* orthorhombic TaFeP (Pnma): r²SCAN density 11.92 g/cm³, energy above competing phases -47 meV/atom, cohesive energy 6.07 eV/atom, states at Fermi level 0.23 per eV per atom
* rhombohedral K2AgCoF6 (R-3): r2SCAN+rVV10 density 4.22 g/cm³, energy above competing phases -9 meV/atom, cohesive energy 3.96 eV/atom
* monoclinic ScNi3CuH4 (Cm): r²SCAN density 6.57 g/cm³, cohesive energy 3.68 eV/atom, states at Fermi level 0.113 per eV per atom
* anti-post-perovskite V3PN: r2SCAN+rVV10 density 6.02 g/cm³, energy above competing phases 18 meV/atom, cohesive energy 5.73 eV/atom, states at Fermi level 0.62 per eV per atom